First-principles data

1. HCOOH* → COOH* + H* on Ir(211) precovered with 12.8 F/nm², 1.09 nm² surface supercell: harmonic transition-state theory on optB88-vdW//rev-vdW-DF2 (remark: the same calculation in rev-vdW-DF2 missed its lab check on clean surfaces' barriers; the layer rearranges into a higher form than its reference, and a lower one may exist) log10 of the forward rate constant in s⁻¹ (200 °C) -1.7, log10 of the forward rate constant in s⁻¹ (300 °C) 0.7, log10 of the forward rate constant in s⁻¹ (400 °C) 2.5, log10 of the backward rate constant in s⁻¹ (300 °C, per site at unit coverages) 1.3
2. reaction Ru(chd)(CO)3* → Ru(chd)(CO)2* + CO* on Ru(0001) precovered with 7.5 CO per nm², 1.59 nm² cell, chd: 1,3-cyclohexadiene: harmonic transition-state theory on optB88-vdW//rev-vdW-DF2 (remark: the same calculation in rev-vdW-DF2 missed its lab check on clean surfaces' barriers; may be too fast, as any rise to the separated fragments isn't counted) log10 of the forward rate constant in s⁻¹ (200 °C) 11.5, log10 of the forward rate constant in s⁻¹ (300 °C) 11.9, log10 of the forward rate constant in s⁻¹ (400 °C) 12.1, log10 of the reaction probability per collision from the gas (300 °C, if the layer doesn't block it) 0.0
3. the reaction CH4* → CH3* + H* on Si-terminated tetragonal WSi2(112) precovered with 4.8 CH3 per nm², 1.24 nm² cell: harmonic transition-state theory on rev-vdW-DF2 (remark: this method missed its lab check on clean surfaces' barriers) log10 of the forward rate constant in s⁻¹ (200 °C) -10.9, log10 of the forward rate constant in s⁻¹ (300 °C) -7.2, log10 of the forward rate constant in s⁻¹ (400 °C) -4.6, log10 of the backward rate constant in s⁻¹ (300 °C, per site at unit coverages) 0.7, log10 of the reaction probability per collision from the gas (300 °C, if the layer doesn't block it) -19.3
4. reaction Al(N(CH3)2)(acac)* → Al(acac)* + N(CH3)2* on Al/Cu-terminated η2-CuAl(001) (axes b < c < a), acac: acetylacetonate: harmonic transition-state theory on rev-vdW-DF2 (remark: this method missed its lab check on barriers; the saddle has no imaginary mode on a rigid slab) log10 of the forward rate constant in s⁻¹ (200 °C) 2.1, log10 of the forward rate constant in s⁻¹ (300 °C) 4.1, log10 of the forward rate constant in s⁻¹ (400 °C) 5.5, log10 of the backward rate constant in s⁻¹ (300 °C, per site at unit coverages) 7.9
5. the reaction CH3NH* → CH3N* + H* on Mo/Si-terminated tetragonal MoSi2(110): harmonic transition-state theory on r2SCAN+rVV10//rev-vdW-DF2 (remark: the same calculation in rev-vdW-DF2 missed its lab check on barriers) log10 of the forward rate constant in s⁻¹ (200 °C) 4.1, log10 of the forward rate constant in s⁻¹ (300 °C) 5.7, log10 of the forward rate constant in s⁻¹ (400 °C) 6.8, log10 of the backward rate constant in s⁻¹ (300 °C, per site at unit coverages) -0.8
6. reaction Ni(tmeda)Cl* → Ni(tmeda)* + Cl* on Al-terminated Ni2Al3(10-11), tmeda: tetramethylethylenediamine: harmonic transition-state theory on rev-vdW-DF2 (remark: this method missed its lab check on barriers) log10 of the forward rate constant in s⁻¹ (200 °C) 10.5, log10 of the forward rate constant in s⁻¹ (300 °C) 10.9, log10 of the forward rate constant in s⁻¹ (400 °C) 11.2, log10 of the backward rate constant in s⁻¹ (300 °C, per site at unit coverages) 11.0
7. the reaction Rh(CH2CHCHCH2)(Cp)* → Rh(Cp)* + CH2CHCHCH2* on Rh(111) precovered with 12.7 H per nm², 1.57 nm² cell: harmonic transition-state theory on rev-vdW-DF2 (remark: this method missed its lab check on clean surfaces' barriers; an adsorbate's ring lies on the surface, and has nearly left its metal; an adsorbed state may be short-lived; no saddle was found on the path; may be too fast, as any rise to the separated fragments isn't counted) log10 of the forward rate constant in s⁻¹ (200 °C) -0.9, log10 of the forward rate constant in s⁻¹ (300 °C) 2.2, log10 of the forward rate constant in s⁻¹ (400 °C) 4.4
8. C2H2* → CHC* + H* step on Al-terminated D0₂₃-ZrAl3(110): harmonic transition-state theory on r2SCAN+rVV10//rev-vdW-DF2 (remark: the same calculation in rev-vdW-DF2 missed its lab check on barriers) log10 of the forward rate constant in s⁻¹ (200 °C) -4.8, log10 of the forward rate constant in s⁻¹ (300 °C) -1.6, log10 of the forward rate constant in s⁻¹ (400 °C) 0.7, log10 of the backward rate constant in s⁻¹ (300 °C, per site at unit coverages) 5.6, log10 of the reaction probability per collision from the gas (300 °C) 0.0
9. reaction Ti(CH3)2Cp2* → Ti(cyclo[CCHCHCHCH])(CH3)2(Cp)* + H* on Si-terminated C54-TiSi2(111) precovered with 3.9 N(CH3)2 per nm², 1.82 nm² surface supercell: harmonic transition-state theory on rev-vdW-DF2 (remark: this method missed its lab check on clean surfaces' barriers; the surface itself rearranges; the layer rearranges into a higher form than its reference, and a lower one may exist; the search may have missed a lower arrangement of the layer; the barrier may be far too high, as the top wasn't joined to the reactant; no saddle, as the path falls straight to the products; may be too fast, as any rise to the separated fragments isn't counted) log10 of the forward rate constant in s⁻¹ (200 °C) -11.7, log10 of the forward rate constant in s⁻¹ (300 °C) -7.6, log10 of the forward rate constant in s⁻¹ (400 °C) -4.6, log10 of the reaction probability per collision from the gas (300 °C, if the layer doesn't block it) -20.5
10. reaction IrCl(CO)3* → IrCl(CO)2* + CO* on Si-terminated IrSi(011) (axes b < a < c) precovered with 3.8 N(CH3)2 per nm², 1.57 nm² surface supercell: harmonic transition-state theory on optB88-vdW//rev-vdW-DF2 (remark: the same calculation in rev-vdW-DF2 missed its lab check on clean surfaces' barriers; it may split as it lands; the saddle has no imaginary mode on a rigid slab; may be too fast, as any rise to the separated fragments isn't counted) log10 of the forward rate constant in s⁻¹ (200 °C) 12.4, log10 of the forward rate constant in s⁻¹ (300 °C) 12.4, log10 of the forward rate constant in s⁻¹ (400 °C) 12.4
11. Zr(CH3)2* + H* → Zr(CH3)* + CH4* on the Si-terminated (021) surface of ZrSi2, indexed with axes c < a < b: harmonic transition-state theory on RPBE//rev-vdW-DF2 (remark: the saddle is only one stage's, and another may be higher; DFT didn't follow the whole path) log10 of the forward rate constant in s⁻¹ (200 °C, per site at unit coverages) 3.2, log10 of the forward rate constant in s⁻¹ (300 °C, per site at unit coverages) 5.0, log10 of the forward rate constant in s⁻¹ (400 °C, per site at unit coverages) 6.3, log10 of the backward rate constant in s⁻¹ (300 °C, per site at unit coverages) -0.6
12. transfer of one CH3 group from adsorbed Al(Me-amd)(CH3)2 to the Al/Ru-terminated RuAl(110) surface to leave adsorbed Al(Me-amd)(CH3), Me-amd: N,N'-dimethylacetamidinate: harmonic transition-state theory on RPBE//rev-vdW-DF2 log10 of the forward rate constant in s⁻¹ (200 °C) 11.0, log10 of the forward rate constant in s⁻¹ (300 °C) 11.3, log10 of the forward rate constant in s⁻¹ (400 °C) 11.5, log10 of the backward rate constant in s⁻¹ (300 °C, per site at unit coverages) 4.6, log10 of the reaction probability per collision from the gas (300 °C) -10.7
13. reaction Si3H8* + F* → SiH3SiH2SiH2* + HF* on Ru/Si-terminated CsCl-type RuSi(110) precovered with 12.3 F per nm², 0.97 nm² surface supercell: harmonic transition-state theory on optB88-vdW//rev-vdW-DF2 (remark: the same calculation in rev-vdW-DF2 missed its lab check on clean surfaces' barriers; the surface itself rearranges; the layer rearranges into a lower form than its reference; an adsorbed state may be short-lived; it may split as it lands; the layer has a lower arrangement that the search missed; the barrier may be too high, as the path starts above the reactants' lowest state; may include a further rebuilding of the surface) log10 of the forward rate constant in s⁻¹ (200 °C, per site at unit coverages) -14.0, log10 of the forward rate constant in s⁻¹ (300 °C, per site at unit coverages) -9.6, log10 of the forward rate constant in s⁻¹ (400 °C, per site at unit coverages) -6.5
14. IrCl(CO)* → IrCl* + CO* over IrAl(110) terminated by Al and Ir, I precoverage 4.9 nm⁻², 1.02 nm² surface supercell: harmonic transition-state theory on r2SCAN+rVV10//rev-vdW-DF2 (remark: the same calculation in rev-vdW-DF2 missed its lab check on clean surfaces' barriers) log10 of the forward rate constant in s⁻¹ (200 °C) -6.4, log10 of the forward rate constant in s⁻¹ (300 °C) -3.0, log10 of the forward rate constant in s⁻¹ (400 °C) -0.6, log10 of the backward rate constant in s⁻¹ (300 °C, per site at unit coverages) -6.1
15. the reaction SiHCl3* → SiCl3* + H* on Ni/Si-terminated NiSi(111) precovered with 1.9 dmap per nm², 1.54 nm² cell, dmap: 1-dimethylamino-2-propoxide: harmonic transition-state theory on optB88-vdW//rev-vdW-DF2 (remark: the same calculation in rev-vdW-DF2 missed its lab check on clean surfaces' barriers; the layer has a lower arrangement that the search missed; the barrier may be too low, as DFT didn't follow the whole path; may be too fast, as any rise to the separated fragments isn't counted) log10 of the forward rate constant in s⁻¹ (200 °C) 9.8, log10 of the forward rate constant in s⁻¹ (300 °C) 10.4, log10 of the forward rate constant in s⁻¹ (400 °C) 10.8, log10 of the reaction probability per collision from the gas (300 °C, if the layer doesn't block it) -1.3
16. reaction hfac* + HI* → Hhfac* + I* on Cu(111), Hhfac: hexafluoroacetylacetone (enol), hfac: hexafluoroacetylacetonate: harmonic transition-state theory on r2SCAN+rVV10//rev-vdW-DF2 (remark: the same calculation in rev-vdW-DF2 missed its lab check on barriers; the path may rise further; only an estimate, as no saddle converged) log10 of the forward rate constant in s⁻¹ (200 °C, per site at unit coverages) 12.0, log10 of the forward rate constant in s⁻¹ (300 °C, per site at unit coverages) 12.1, log10 of the forward rate constant in s⁻¹ (400 °C, per site at unit coverages) 12.2, log10 of the backward rate constant in s⁻¹ (300 °C, per site at unit coverages) 2.4
17. dissociation of SiClOCH3* into SiOCH3* and Cl* on the Si-terminated HfSi(210) surface (lattice parameters b < c < a): harmonic transition-state theory on RPBE//rev-vdW-DF2 log10 of the forward rate constant in s⁻¹ (200 °C) 12.0, log10 of the forward rate constant in s⁻¹ (300 °C) 12.2, log10 of the forward rate constant in s⁻¹ (400 °C) 12.3, log10 of the backward rate constant in s⁻¹ (300 °C, per site at unit coverages) 9.0
18. reaction HfH(cyclo[CCHCHCHCH])Cp(NH)Cl* → HfHCp(NH)Cl* + cyclo[CCHCHCHCH]* on Hf/N-terminated HfN(100): harmonic transition-state theory on RPBE//rev-vdW-DF2 (remark: the saddle has no imaginary mode on a rigid slab) log10 of the forward rate constant in s⁻¹ (200 °C) -6.3, log10 of the forward rate constant in s⁻¹ (300 °C) -3.0, log10 of the forward rate constant in s⁻¹ (400 °C) -0.6, log10 of the backward rate constant in s⁻¹ (300 °C, per site at unit coverages) 1.5
19. dissociation of adsorbed HCHO into HCO* and H* on Al-terminated NiAl(100): harmonic transition-state theory on rev-vdW-DF2 (remark: this method missed its lab check on barriers) log10 of the forward rate constant in s⁻¹ (200 °C) 6.3, log10 of the forward rate constant in s⁻¹ (300 °C) 7.6, log10 of the forward rate constant in s⁻¹ (400 °C) 8.4, log10 of the backward rate constant in s⁻¹ (300 °C, per site at unit coverages) 3.9, log10 of the reaction probability per collision from the gas (300 °C) 0.0
20. Ta–F bond cleavage in TaF* on Si-terminated TaSi2(10-12) precovered to 2.6 SiCl per nm², 1.53 nm² surface supercell: harmonic transition-state theory on rev-vdW-DF2 (remark: this method missed its lab check on clean surfaces' barriers) log10 of the forward rate constant in s⁻¹ (200 °C) -4.7, log10 of the forward rate constant in s⁻¹ (300 °C) -1.8, log10 of the forward rate constant in s⁻¹ (400 °C) 0.3, log10 of the backward rate constant in s⁻¹ (300 °C, per site at unit coverages) 10.8
21. Co(CH2CCH2)(CO)* dissociation into Co(CO)* and CH2CCH2* on Co(0001): harmonic transition-state theory on RPBE//rev-vdW-DF2 (remark: the saddle has no imaginary mode on a rigid slab) log10 of the forward rate constant in s⁻¹ (200 °C) 7.4, log10 of the forward rate constant in s⁻¹ (300 °C) 8.5, log10 of the forward rate constant in s⁻¹ (400 °C) 9.2
22. AlH(CH3)2* → AlH(CH3)* + CH3* over CoAl(110) terminated by Al and Co, Cl precoverage 6.6 nm⁻², 0.91 nm² surface supercell: harmonic transition-state theory on rev-vdW-DF2 (remark: this method missed its lab check on clean surfaces' barriers; the barrier may be too high, as the path starts above the reactants' lowest state; further bonds break past the saddle) log10 of the forward rate constant in s⁻¹ (200 °C) 7.7, log10 of the forward rate constant in s⁻¹ (300 °C) 8.4, log10 of the forward rate constant in s⁻¹ (400 °C) 8.9, log10 of the reaction probability per collision from the gas (300 °C, if the layer doesn't block it) 0.0
23. elementary step SiCl4* → SiCl3* + Cl* on the Pt-precovered (10.1 per nm²) Si-terminated PtSi(011) surface, axes b < a < c, 1.58 nm² surface supercell: harmonic transition-state theory on rev-vdW-DF2 (remark: this method missed its lab check on clean surfaces' barriers) log10 of the forward rate constant in s⁻¹ (200 °C) 9.8, log10 of the forward rate constant in s⁻¹ (300 °C) 10.2, log10 of the forward rate constant in s⁻¹ (400 °C) 10.5, log10 of the reaction probability per collision from the gas (300 °C) -0.7
24. the reaction SiH3Cl* → SiH3* + Cl* on Si-terminated NbSi2(10-12) precovered with 16.3 F per nm², 1.53 nm² cell: harmonic transition-state theory on rev-vdW-DF2 (remark: this method missed its lab check on clean surfaces' barriers; the surface itself rearranges; an adsorbed state may be short-lived; it may split as it lands; the layer has a lower arrangement that the search missed; the barrier may be too high, as the path starts above the reactants' lowest state; the saddle has no imaginary mode on a rigid slab; the layer rearranges into a higher form than its reference, and a lower one may exist; may include a further rebuilding of the surface) log10 of the forward rate constant in s⁻¹ (200 °C) -26.2, log10 of the forward rate constant in s⁻¹ (300 °C) -19.9, log10 of the forward rate constant in s⁻¹ (400 °C) -15.4